rhenium hexafluoride (R-3) / r2SCAN+D3(BJ) / density of states within about 0.2 eV of the Fermi level: 0.772 states/eV per atom / spin polarisation near the Fermi level: 100 % / largest spin moment on one atom: 0.555 μB
Cr2Ge2Zr (I4/mmm), P = 7.5 GPa / DFT-PBEsol / density of states within about 0.2 eV of the Fermi level: 0.726 states/eV per atom / largest spin moment on one atom: 1.369 μB
AlIY (P-3m1) / DFT (LDA) / density of states within about 0.2 eV of the Fermi level: 0.382 states/eV per atom
ordered Hf0.5Ti1.5N (P4mm), uniaxially strained by +2.25% along [001] / DFT-r2SCAN / density of states within about 0.2 eV of the Fermi level: 0.451 states/eV per atom / energy relative to the unstrained cell: 4.493 meV/atom / uniaxial stress, positive in tension: 4.760 GPa